DFT results

Ce(C3H2O4)3(H2O)2³⁻ (aq), distorted square antiprismatic, doublet, ligand bound by 6 carboxyl O; ligand, in any protonation state: malonate / B3LYP-D4/C-PCM with no outer waters / minimum Ce–O_carboxyl bond distance: 2.440 Å / longest Ce–O(carboxyl) bond length: 2.631 Å / shortest cerium–water bond length: 2.641 Å / longest Ce–water bond distance: 2.661 Å
aqueous [Ce(C10H12N2O8)(OH)]²⁻, roughly pentagonal bipyramidal, doublet, ligand bound by 2 amine N and 4 carboxyl O; ligand, in any protonation state: ethylenediaminetetraacetate / B3LYP-D4/C-PCM with no outer waters / minimum Ce–O_carboxyl bond distance: 2.470 Å / longest Ce–O(carboxyl) bond length: 2.497 Å / shortest bond length from Ce to the ligand's amine N: 2.760 Å / longest bond from Ce to a ligand amine N: 2.777 Å / Ce–O(hydroxo) bond length: 2.283 Å